formula  system  method  theoretical E_gap [eV]
Hf2ZnN  (11-20) film, about 10 Å thick (on the ordered crystal's own axes), with Cd for the outermost Zn  DFT-PBEsol  0.00